Ti6CoCu5 (Cmm2) was studied in DFT (PBEsol), where its volume per atom equals 13.6 Å³/atom.
ZnPdNbTi (P4mm, no. 99) was studied in PET-OMAD-S (machine-learned potential), where its volume per atom equals 15.4 Å³/atom.
Within DFT (PBEsol), Ga$_2$Al$_2$PSb$_3$ (Amm2, no. 38) is found to have a volume per atom of 26.6 Å³/atom.
Ru2PdNiSiGe3 (Cm) was studied in DFT (PBEsol), where its volume per atom equals 14.2 Å³/atom.
KCO$_2$H (Cmcm, no. 63) was studied in r2SCAN+D3(BJ), where its volume per atom equals 13.3 Å³/atom.
Within SevenNet-0 (machine-learned potential), PtIr (P4/nmm, no. 129) is found to have a volume per atom of 15.3 Å³/atom.
Within r2SCAN meta-GGA, SnCa$_3$ (P6$_3$/mmc, no. 194) is found to have a volume per atom of 31.2 Å³/atom.
Within MACE-MPA-0 (machine-learned potential), Ni$_2$TiHfSi$_2$ (R3m, no. 160) is found to have a volume per atom of 15.2 Å³/atom.